Computed values

1. gas-phase ion-pair formation e⁻ + nBuSH → CH2CH2SH⁻ (as loosely held pieces) + C2H5⁺ + e⁻, parent molecule: 1-butanethiol: CCSD(T)//ωB97X-D3(BJ) (remark: not checked against measurements) 0 K thermochemical threshold energy 9.69 eV
2. amorphous In-Ga-Zn oxide (In:Ga:Zn = 1:1:4), In atom (bonded to 6 O; 3.54 Å from the defect) at interstitial H (charge -1; as H on metal; nearest metals Zn at 1.6 Å, Zn at 1.7 Å, Zn at 2.9 Å, Ga at 3.2 Å and In at 3.5 Å): r²SCAN (remark: not checked against measurements; a learned potential made the glass; usually not the lowest form at this charge; includes a lasting rearrangement of the glass; without the cell's charged background, about 0.2 eV higher per unit of positive charge; with the core hole its sign may differ) initial-state contribution to the In 1s binding energy shift from the average over In atoms in the defect-free film 0.18 eV, initial-state In 1s core-level shift (CLS) from the same atom's binding energy in the pristine structure 0.27 eV